Simulation summary

Calculations on tetragonal LaYO2Te (100) (space group I4mm) (slab thickness = 6.0 Å) with MACE-MPA-0 (machine-learned potential) yield a surface energy of 1.05 J m⁻².
With PET-MAD-S 1.6 (machine-learned potential), we obtain for tetragonal Ta2Ru (001) (space group I4/mmm) (slab thickness = 9.7 Å) a surface energy of 3.99 J m⁻².
With DFT (r2SCAN), we obtain for orthorhombic AgCu6 (010) (space group Immm) (slab thickness = 3.5 Å) a surface energy of 1.61 J m⁻².
With hybrid DFT (HSE06), we obtain for orthorhombic V3C (010) (space group Pnma) (slab thickness = 16.4 Å) (remark: doubtful: it includes the strain energy of another functional's geometry) a surface energy of 3.13 J m⁻².
With DFT-PBEsol, we obtain for monoclinic Ti2HgBr4 (010) (space group C2/m) (slab thickness = 3.4 Å) a surface energy of 0.34 J m⁻².
Calculations on tetragonal Pb4SnTe5 (001) (space group I4/mmm) (slab thickness = 16.0 Å) with MACE-MPA-0 (machine-learned potential) yield a surface energy of 0.17 J m⁻².
Calculations on the (010) surface of HgZn3Te4 (space group Cm) (4.4 Å film) with BEEF-vdW (remark: doubtful: it includes the strain energy of another functional's geometry) yield a surface energy of 0.18 J m⁻².
Calculations on orthorhombic Zn2HfO4 (010) (space group Pbam) (slab thickness = 9.6 Å) with DFT-PBEsol yield a surface energy of 0.45 J m⁻².
Calculations on the (11-20) surface of Ga3NPSb (space group P3m1) (5.6 Å film) with DFT (LDA) (remark: doubtful: it includes the strain energy of another functional's geometry) yield a surface energy of 0.55 J m⁻².
With DFT-PBEsol, we obtain for orthorhombic La2PtAs (010) (space group Cmcm) (slab thickness = 11.8 Å) a surface energy of 0.63 J m⁻².
With DFT (r2SCAN), we obtain for monoclinic NbWAl6 (010) (space group C2/m) (slab thickness = 3.9 Å) a surface energy of 2.06 J m⁻².
Calculations on the (100) surface of Pt4Ni3Sn (space group I4/mmm) (3.9 Å film) with DFT-PBEsol yield a surface energy of 2.08 J m⁻².
Calculations on monoclinic Mg6S5Se (010) (space group C2/m) (slab thickness = 11.1 Å) with r²SCAN+D3(BJ) (remark: doubtful: it includes the strain energy of another functional's geometry) yield a surface energy of 1.26 J m⁻².
Calculations on the (110) surface of Ti5Ru3 (space group P4/mmm) (10.8 Å film) with DFT-PBEsol yield a surface energy of 2.46 J m⁻².
With DFT-PBEsol, we obtain for tetragonal Nb4CrSi3 (101) (space group I4/mcm) (slab thickness = 4.4 Å) a surface energy of 2.51 J m⁻².
Calculations on the (010) surface of InGaAl2N4 (space group C2/m) (6.0 Å film) with r²SCAN+D4 yield a surface energy of 2.43 J m⁻².